| compound | space group | method | mean bond length between the Ta site and its 4 nearest neighbours [Å] |
|---|---|---|---|
| Pb3Ta2O8 | C2 | r²SCAN | 1.885 |